Simulation summary

compound & symmetry & case & theory & remark & E$_{surf}$ [J/m²] \\
\hline
Hf$_4$C$_3$N & P4/mmm & (110) face, 11.4 Å thick film & SOGGA & doubtful: it includes the strain energy of another functional's geometry & 1.9 \\
Ag$_2$SnSe$_3$ & Cmc2$_1$ & (010) face, 3.7 Å thick film & HSE & - & 0.2 \\
Zr$_4$AlC$_2$Sb & P-6m2 & (11-20) face, 6.7 Å thick film & HSE & doubtful: it includes the strain energy of another functional's geometry & 1.9 \\
IrB$_3$ & P-6m2 & (11-20) face, 5.8 Å thick film & r²SCAN & - & 2.0 \\
In4SnTe5 & I4/mmm & (100) surface, 6.6 Å film & optB88-vdW & doubtful: it includes the strain energy of another functional's geometry & 0.4 \\
Zr$_4$PtCu & I422 & (100) face, 13.3 Å thick film & GGA-PBEsol & - & 2.0 \\
La$_5$PAs$_4$ & Immm & (010) face, 6.1 Å thick film & PET-OMat-S (machine-learned potential) & - & 0.5 \\
Zr$_4$IrPt & P4/mcc & (101) face, 4.2 Å thick film & SG4 & doubtful: it includes the strain energy of another functional's geometry & 2.0 \\